Computed values

| formula | space group | case | functional | ionization potential (IP) [eV] |
|---|---|---|---|---|
| Bi3SbSeTe5(010) | Cm, No. 8 | film thickness 4.3 Å | PBE | 4.98 |